Computed values

- Ge–Si bond cleavage in Ge(SiH3)F2-SiH3 (a cluster model of SiGe) by OH⁻ in aqueous solution, 3 further explicit waters, etchant at 1 mol/L, associative path: r²SCAN-D4/SMD//B3LYP-D4 (remark: this method missed its lab check; no saddle was found, so a constrained structure stands in for it) Gibbs free energy change at 25 °C from the separated reactants to transition state 1 (Ge-O bond-forming step) 27.2 kJ mol⁻¹
- amorphous In-Ga-O with In:Ga = 1:1, Ga atom (neighbours O at 1.86, 1.89 and 1.91 Å; nearest metal Ga at 3.13 Å; 1.99 Å from the defect) with the most spin in its sphere at an O vacancy (charge +1; the missing O was bonded to 3 Ga; nearest metals Ga at 2.0 Å, Ga at 2.0 Å, Ga at 2.4 Å, In at 3.4 Å and Ga at 3.7 Å): r2SCAN meta-GGA (remark: a learned potential made the glass; it may ionize in a larger cell; this form is never the stable one in HSE06) spin-up minus spin-down s-electron count in the atomic PAW sphere 0.174 electrons, spin-up minus spin-down p occupancy of the atom's PAW sphere 0.117 electrons, d-orbital spin population in the atom's PAW sphere -0.001 electrons
- methylated amorphous SiO2 (a model of SiOCH), with 2.8 Si-CH3 and 1.4 OH per nm², reaction Ru(cymene)(chd) → Ru(cymene)* + chd (Ru(cymene)(chd) = (1,3-cyclohexadiene)(p-cymene)ruthenium), 1.45 nm² cell, gas at 10 Pa: transition-state theory on HSE06-D3(BJ)//r²SCAN+rVV10 (remark: r2SCAN+rVV10 missed its lab check on sticking probabilities; a higher saddle may lie on the way; a lower path may exist; an upper limit; one patch of a glass that a learned potential made; the slab may have a lower form; with estimated vibrations) log k (base 10, k in s⁻¹) for the surface reaction from the adsorbed state at 250 °C -24.1
- gas-phase dissociative electron attachment e⁻ + ScMe3 → ScMe2 + CH3⁻: ωB97M-V//ωB97X-D3(BJ) (remark: not checked against measurements) 0 K thermochemical threshold energy 2.88 eV